Computed values

TiIrCo2 [P4/mmm], -1% biaxial strain in the (110) plane
functional: r²SCAN
lattice strain Δd/d0 of the (110) planes: 0.647 %

La2Al2I [P63/mmc]
functional: PET-OMat-S (machine-learned potential)
heat of formation: -0.85 eV/atom

MgZn3S2Se2 [P3m1], -2.25% uniaxial strain along [0001]
functional: PBE+D3
frequency of the lowest Γ-point optical mode (negative values denote imaginary frequencies): 40.07 1/cm

BC2N [Pmm2]
functional: revPBE
heat of formation: -0.21 eV/atom

TaPtSe4 [P2/m], at 6 GPa
functional: rVV10
mean density of states in a window of roughly ±0.2 eV centred on EF: 0.593 states/eV per atom

HfTi2TaN4 [P3m1], +1.8% shear strain between [0001] and [1-100]
functional: PET-OMAD-S (machine-learned potential)
strain energy Es: 1.248 meV/atom
shear stress τ: 2.139 GPa

norsethite BaMgC2O6 [R-3c], at 8 GPa
functional: GGA-PBE
harmonic average of the effective mass of holes over crystal directions: 2.276 mₑ

CuGaSSe [Cc], at 4 GPa
functional: GGA-PBEsol
unit-cell edge length a: 7.561 Å
length of lattice vector b: 7.561 Å
lattice constant c: 6.488 Å
density: 5.354 g cm⁻³
nearest-neighbor distance averaged over all atoms: 2.267 Å
d_max from Ga to its first coordination shell: 2.388 Å

MgZnAl4O8 [F-43m], +3.6% biaxial strain in the (001) plane
functional: GGA-PBEsol
cell volume per atom: 9.8 Å³ per atom

ZrNbN2 [P4/mmm]
functional: MACE-MPA-0 (machine-learned potential)
polycrystalline shear modulus in the Voigt-Reuss-Hill approximation: 94.56 GPa
polycrystalline Young's modulus (Hill): 256.0 GPa
C11: 406.0 GPa
C12: 290.2 GPa
C13: 171.9 GPa
C33: 545.8 GPa

Al3P2As [P3m1]
functional: GW (G₀W₀@PBE)
calculated electronic band gap: 1.99 eV

Rb3GaO3 [C2/m]
functional: GGA-PBEsol
calculated minimum direct energy gap: 2.575 eV

WS2 [P63/mmc], +3.6% biaxial strain in the (0001) plane
functional: optB88-vdW
calculated electronic band gap: 0.50 eV
measured: unstrained WS2 (P63/mmc): band gap 1.4 eV (bulk, indirect)

NiZnN2Cl2 [Amm2], at 2 GPa
functional: rev-vdW-DF2
d_max from Cl to its first coordination shell: 2.300 Å
relative volume change: -4.077 %

Hf2Zr2CN3 [Imm2], -1% biaxial strain in the (010) plane
functional: GGA-PBEsol
cell volume per atom: 11.6 Å³ per atom

Hf4C3N [R-3m], -0.5% biaxial strain in the (0001) plane
functional: GGA-PBE
calculated electronic band gap: 0.00 eV